DFT results

Calculations on V_Ir migration along the CsCl-type IrAl Σ3(111)[1-10] STGB with DFT (PBEsol) (remark: not checked against measurements) yield a segregation energy referenced to the identical defect in bulk IrAl (negative values favor segregation) of 1.08 eV.